Calculated properties

r²SCAN run on orthorhombic intermetallic MgScPt4Ga2 (space group Amm2) finished: density of states within about 0.2 eV of the Fermi energy = 0.322 states/eV per atom
r²SCAN run on tetragonal intermetallic V5Ru2Fe (space group I4/mmm), +2% uniaxial strain along [001] finished: density of states within about 0.2 eV of the Fermi energy = 0.734 states/eV per atom, elastic strain energy = 5.755 meV per atom, σ_uniaxial (tensile > 0) = 7.293 GPa
PBEsol run on tetragonal gadolinium manganese ruthenium silicide GdMnRuSi2 (space group I-4m2) finished: density of states within about 0.2 eV of the Fermi energy = 0.405 states/eV per atom, degree of spin polarisation around EF = -5.67 %, highest spin moment of any atom = 6.812 μB
LDA run on hexagonal intermetallic NbPtIn (space group P-62m) finished: density of states within about 0.2 eV of the Fermi energy = 0.791 states/eV per atom
r²SCAN run on monoclinic MgZnSSe (space group P2/m) finished: density of states within about 0.2 eV of the Fermi energy = 0.129 states/eV per atom
TM run on hexagonal Hf3Ti3CoSeS (space group P-6), +1.6% biaxial strain in the (0001) plane, other dimensions held finished: density of states within about 0.2 eV of the Fermi energy = 0.624 states/eV per atom
r²SCAN+D3(BJ)-ATM run on cubic KLaNbTiO6 (space group F-43m) finished: density of states within about 0.2 eV of the Fermi energy = 0.219 states/eV per atom
PBEsol run on monoclinic lutetium scandium germanide Lu3ScGe4 (space group Cm), +2% biaxial strain in the (010) plane, other dimensions held finished: density of states within about 0.2 eV of the Fermi energy = 0.453 states/eV per atom, elastic strain energy = 10.88 meV per atom, mean in-plane stress σ∥ (positive = tensile) = 4.133 GPa
MS-B86bl run on tetragonal intermetallic NiCo3Al4 (space group P4/mmm) finished: density of states within about 0.2 eV of the Fermi energy = 0.538 states/eV per atom
SCAN+rVV10 run on tetragonal intermetallic PtLi8 (space group I4/mmm), -3.6% biaxial strain in the (001) plane, other dimensions held finished: density of states within about 0.2 eV of the Fermi energy = 0.377 states/eV per atom
HSE06 run on Zr4BN3 (space group Pm-3m) finished: density of states within about 0.2 eV of the Fermi energy = 0.271 states/eV per atom
PBEsol run on trigonal CV2 (space group P-3m1), +2% biaxial strain in the (11-20) plane finished: density of states within about 0.2 eV of the Fermi energy = 0.522 states/eV per atom, Fermi-surface average of vF = 2.052 10⁵ m/s, elastic strain energy = 12.94 meV per atom, mean in-plane stress σ∥ (positive = tensile) = 9.483 GPa
LDA run on Co4Al2Si3Ge (space group Cm) finished: density of states within about 0.2 eV of the Fermi energy = 0.303 states/eV per atom
HSE06 run on tetragonal intermetallic Ta5VCr2 (space group I4/mmm), +1.5% biaxial strain in the (110) plane finished: density of states within about 0.2 eV of the Fermi energy = 0.865 states/eV per atom, elastic strain energy = 6.078 meV per atom, mean in-plane stress σ∥ (positive = tensile) = 4.516 GPa
r²SCAN-L run on rhombohedral Sb2Te3 (diantimony tritelluride) (space group R-3m), on the lattice of Pt2Te3 (remark: doubtful) finished: density of states within about 0.2 eV of the Fermi energy = 0.380 states/eV per atom
rMS-RPBEl run on tetragonal intermetallic Cu4CoAl5 (space group P4/mmm) finished: density of states within about 0.2 eV of the Fermi energy = 0.221 states/eV per atom, degree of spin polarisation around EF = 4.74 %, highest spin moment of any atom = 0.831 μB
LDA run on tetragonal intermetallic Ta6VRu (space group I4/mmm) finished: density of states within about 0.2 eV of the Fermi energy = 0.961 states/eV per atom
HSE06 run on TaBAsO (space group P4/nmm) finished: density of states within about 0.2 eV of the Fermi energy = 0.295 states/eV per atom
MN15-L run on rhombohedral scandium indium nitride Sc2InN (space group R-3m), +2% uniaxial strain along [0001], other dimensions held finished: density of states within about 0.2 eV of the Fermi energy = 0.483 states/eV per atom, Fermi-surface average of vF = 4.903 10⁵ m/s
TM run on orthorhombic tin lead silicide Sn2Pb3Si3 (space group Amm2), +1.5% biaxial strain in the (001) plane, other dimensions held (remark: doubtful: the k-mesh, or the interpolation on it, may be too coarse) finished: density of states within about 0.2 eV of the Fermi energy = 0.150 states/eV per atom
optB86b-vdW run on tetragonal intermetallic NbW6Mo (space group P4/mmm) finished: density of states within about 0.2 eV of the Fermi energy = 0.393 states/eV per atom
PBEsol+SOC run on TiNi4 (space group R-3m) finished: density of states within about 0.2 eV of the Fermi energy = 1.497 states/eV per atom, highest spin moment of any atom = 0.577 μB, maximum absolute m_orb over all atomic sites = 0.047 μB
AM05 run on Au7Si (space group Fm-3m) finished: density of states within about 0.2 eV of the Fermi energy = 0.293 states/eV per atom
MS-B86bl run on trigonal intermetallic Y2Pt3PdGa2 (space group P3m1) finished: density of states within about 0.2 eV of the Fermi energy = 0.516 states/eV per atom
PBEsol run on tetragonal Gd2CuO4 (gadolinium copper oxide) (space group I4/mmm), -0.8% uniaxial strain along [100] finished: density of states within about 0.2 eV of the Fermi energy = 0.111 states/eV per atom, degree of spin polarisation around EF = 11.29 %, highest spin moment of any atom = 6.772 μB, elastic strain energy = 0.540 meV per atom, σ_uniaxial (tensile > 0) = -1.587 GPa
HSE06 run on V7Ni (space group I4/mmm) finished: density of states within about 0.2 eV of the Fermi energy = 0.549 states/eV per atom
WC+SOC run on L12 TiPd3 (space group Pm-3m) finished: density of states within about 0.2 eV of the Fermi energy = 0.615 states/eV per atom, Fermi-surface average of vF = 1.954 10⁵ m/s
PBEsol+SOC run on tetragonal yttrium manganese carbide YMnC (space group P4_2/mmc) (remark: not the ground state) finished: density of states within about 0.2 eV of the Fermi energy = 0.883 states/eV per atom, highest spin moment of any atom = 2.554 μB, maximum absolute m_orb over all atomic sites = 0.014 μB
HISS run on tetragonal intermetallic VMnAl2 (space group P4/mmm) finished: density of states within about 0.2 eV of the Fermi energy = 0.319 states/eV per atom, degree of spin polarisation around EF = -75.27 %, highest spin moment of any atom = 3.465 μB
HSE06 run on tetragonal strontium gold germanide SrAuGe3 (space group I4mm) finished: density of states within about 0.2 eV of the Fermi energy = 0.189 states/eV per atom
PBEsol run on monoclinic intermetallic NiPtBi3 (space group P2_1/m), at 6 GPa finished: density of states within about 0.2 eV of the Fermi energy = 0.447 states/eV per atom
optB88-vdW run on trigonal intermetallic Pt2NiCoAl6 (space group P3m1) finished: density of states within about 0.2 eV of the Fermi energy = 0.344 states/eV per atom